Computed values

Task: estimate the r2SCAN+rVV10 result for an O atom (in a molecule with no bond to the surface; bonded to S; one of 2 alike) of intact adsorbed MeSO3H on amorphous SiO2 with 4.1 Si-CH3 groups/nm² (coverage 0.69 per nm²) (remark: one small patch, and a learned potential made the glass).
Answer: internuclear distance of the oxygen-sulfur bond 1.43 angstrom and Δz above the uppermost heavy atom of the adsorbate-free surface -1.1 angstrom

Task: estimate the r2SCAN+rVV10 result for an O atom (in CH3O2S; bonded to S, and to Ru of the surface; one of 2 alike) of reacted MeSO3H (split into CH3O2S (on Ru) and OH (on Ru)) on bare Ru(0001) (coverage 0.99 per nm²) (remark: other products may be lower).
Answer: internuclear distance of the oxygen-sulfur bond 1.52 angstrom, distance from adsorbate O to the bonded surface Ru atom 2.19 angstrom and Δz above the uppermost heavy atom of the adsorbate-free surface 2.2 angstrom